Calculated properties

tetragonal Cu2CdSnO4 [I4mm], at 10 GPa by r²SCAN+D3(BJ) -> density of states within about 0.2 eV of the Fermi level 0.382 states/eV per atom
orthorhombic Ge4C [Imma] by DFT (LDA) -> density of states within about 0.2 eV of the Fermi level 0.179 states/eV per atom
hexagonal CrN (chromium mononitride) [P-6m2], +1.2% isotropic strain within the (11-20) plane by TPSS -> density of states within about 0.2 eV of the Fermi level 0.730 states/eV per atom, mean Fermi velocity 3.254 10⁵ m/s
NbWS4, 2D slab, under an in-plane biaxial strain of -1.5% by DFT-r2SCAN -> density of states within about 0.2 eV of the Fermi level 0.420 states/eV per atom, energy relative to the unstrained cell 7.665 meV/atom, mean in-plane stress, positive in tension -2.664 N/m
orthorhombic PbSi2CGe2 [Imm2] by optB86b-vdW -> density of states within about 0.2 eV of the Fermi level 0.347 states/eV per atom
tetragonal Ti2TaAlRu4 [P4/mmm] by WC -> density of states within about 0.2 eV of the Fermi level 0.189 states/eV per atom
trigonal RuNi [P3m1] by WC -> density of states within about 0.2 eV of the Fermi level 1.563 states/eV per atom, largest spin moment on one atom 0.000 μB
hexagonal TiCu [P-6m2], -0.8% isotropic strain within the (0001) plane by DFT (LDA) -> density of states within about 0.2 eV of the Fermi level 0.937 states/eV per atom, mean Fermi velocity 3.226 10⁵ m/s, energy relative to the unstrained cell 0.989 meV/atom